## W2RuPt (space group P4/mmm)
r²SCAN results
remark: doubtful
density of states within about 0.2 eV of the Fermi level: 0.443 states/eV per atom

## NiCu9 (space group Cm, No. 8)
MEAM (force field) results
volume: 11.7 Å³ per atom

## NiZn7 (space group Fm-3m), -3.6% biaxial strain in the (111) plane, other dimensions held
PET-OMAD-S (machine-learned potential) results
energy relative to the unstrained cell: 27.55 meV/atom
mean in-plane stress, positive in tension: -11.40 GPa

## α-CO, -1.2% uniaxial deformation along [001]
HSE06+D3 results
remark: doubtful: two programs disagree under rev-vdW-DF2
mean transverse strain: 2.040 %

## AgPb2GaS4 (space group Pmn21, No. 31)
PET-MAD-S 1.6 (machine-learned potential) results
remark: without LO-TO splitting
top optical phonon: 347 cm⁻¹

## Y3GaO6 (space group Cmc21, No. 36)
GGA-PBEsol results
volume: 13.0 Å³ per atom

## CsZn4P2As (space group P4/mmm)
MS0 results
energy of formation: -0.29 eV per atom

## Bi2PTe3 (space group Cm)
r2SCAN+D3(BJ) results
density: 7.201 g/cm³
mean distance to the nearest neighbour: 2.845 Å
lattice constant a: 49.52 Å
lattice constant b: 4.241 Å
lattice constant c: 7.386 Å
β of the conventional cell: 98.42 °

## MnTcF6 (space group Fm-3m), no spin
GGA-PBEsol results
energy relative to the ferromagnetic start: 2794 meV per Mn atom

## half-Heusler YNiSb
SevenNet-0 (machine-learned potential) results
shear modulus (Hill average): 32.39 GPa
Young's modulus (Hill average): 86.97 GPa
elastic constant C11: 154.2 GPa
elastic constant C12: 61.03 GPa
elastic constant C44: 25.30 GPa
Poisson's ratio (Hill average): 0.343

## PN2Cl5 (space group P1, No. 1), at a pressure of 1.5 GPa
GW (G₀W₀@HSE06) results
computed smallest direct gap: 6.708 eV

## AgTlO2 (space group R-3m, No. 166)
SevenNet-0 (machine-learned potential) results
shear modulus (Hill average): 15.51 GPa
Young's modulus (Hill average): 43.78 GPa
elastic constant C11: 104.6 GPa
elastic constant C12: 57.56 GPa
elastic constant C13: 61.99 GPa
elastic constant C33: 200.3 GPa